First-principles data

We ran r2SCAN with spin–orbit coupling on free holes in trigonal Mo2SeS3 [P3m1, no. 156] (remark: The undoped crystal's own electrons and holes change the coefficient by 10 μV/K or more up to 10¹⁹ per cm³ at 900 K, and the second set's often at heavier doping and lower temperature too. Those values hang on the gap, and on giving electrons and holes the same relaxation time. r2SCAN usually makes a gap too narrow. HSE06 gives these bands a gap of 1.16 eV) and found that its maximum S²σ/τ at 900 K for abs(S) ≥ 100 μV/K is 16 ×10¹⁰ W/(m K² s).

We ran HSE06 on free holes in cubic TmBi [Fm-3m, no. 225] and found that its highest power factor normalised by the relaxation time at room temperature is 0.36 ×10¹⁰ W/(m K² s), its highest power factor normalised by the relaxation time at 600 K is 1.3 ×10¹⁰ W/(m K² s) and its highest power factor normalised by the relaxation time at 900 K is 2.4 ×10¹⁰ W/(m K² s).

We ran HSE06 with spin–orbit coupling on holes in MgCdZn2S4 [I-42m] and found that its maximum S²σ/τ at room temperature for abs(S) ≥ 100 μV/K is 18 ×10¹⁰ W/(m K² s).

When n-type carriers in orthorhombic LaAsTe [Pnma, no. 62] is calculated with r2SCAN with spin–orbit coupling (remark: The undoped crystal's own electrons and holes change the coefficient by 10 μV/K or more up to 10¹⁸ per cm³ at 300 K, up to 10¹⁹ at 600 K and up to 10²⁰ at 900 K, and the second set's often at heavier doping and lower temperature too. Those values hang on the gap, and on giving electrons and holes the same relaxation time. r2SCAN usually makes a gap too narrow. HSE06 gives these bands a gap of 0.39 eV), the maximum S²σ/τ at room temperature for abs(S) ≥ 100 μV/K is 3.6 ×10¹⁰ W/(m K² s) and the maximum S²σ/τ at 600 K for abs(S) ≥ 100 μV/K is 15 ×10¹⁰ W/(m K² s).

When electrons in ZnAlAsSe [R3m] is calculated with HSE06 with spin–orbit coupling, the highest power factor normalised by the relaxation time at room temperature is 6.2 ×10¹⁰ W/(m K² s), the highest power factor normalised by the relaxation time at 600 K is 23 ×10¹⁰ W/(m K² s) and the highest power factor normalised by the relaxation time at 900 K is 50 ×10¹⁰ W/(m K² s).

We ran r2SCAN with spin–orbit coupling on free holes in tetragonal Cu2InGaSe4 [I-42m, no. 121] (remark: The undoped crystal's own electrons and holes change the coefficient by 10 μV/K or more up to 10¹⁹ per cm³ at 300 K, up to 10¹⁹ at 600 K and up to 10²⁰ at 900 K, and the second set's often at heavier doping and lower temperature too. Those values, of which some even have their sign reversed, hang on the gap, and on giving electrons and holes the same relaxation time. r2SCAN usually makes a gap too narrow. HSE06 gives these bands a gap of 0.78 eV) and found that its maximum S²σ/τ at room temperature for abs(S) ≥ 100 μV/K is 12 ×10¹⁰ W/(m K² s).

We ran r2SCAN with spin–orbit coupling on n-type carriers in cubic Ca6HfS8 [Fm-3m, no. 225] and found that its highest power factor normalised by the relaxation time at room temperature is 9.6 ×10¹⁰ W/(m K² s), its highest power factor normalised by the relaxation time at 600 K is 28 ×10¹⁰ W/(m K² s) and its highest power factor normalised by the relaxation time at 900 K is 46 ×10¹⁰ W/(m K² s).

We ran r2SCAN with spin–orbit coupling on n-type carriers in orthorhombic K2SrCdSb2 [Pmc21, no. 26] (remark: The undoped crystal's own electrons and holes change the coefficient by 10 μV/K or more up to 10¹⁸ per cm³ at 900 K, and the second set's often at heavier doping and lower temperature too. Those values hang on the gap, and on giving electrons and holes the same relaxation time. r2SCAN usually makes a gap too narrow. HSE06 gives these bands a gap of 0.73 eV) and found that its maximum S²σ/τ at room temperature for abs(S) ≥ 100 μV/K is 1.5 ×10¹⁰ W/(m K² s), its maximum S²σ/τ at 600 K for abs(S) ≥ 100 μV/K is 4.5 ×10¹⁰ W/(m K² s) and its maximum S²σ/τ at 900 K for abs(S) ≥ 100 μV/K is 13 ×10¹⁰ W/(m K² s).